- rhombohedral AlF₃, substitutional Mo on the Al site: DD-RSH-CAM distance from the Mo atom to its nearest neighbour, F (charge -2) 1.99 Å, displacement of the Mo atom from the lattice site (charge -2) 0.78 Å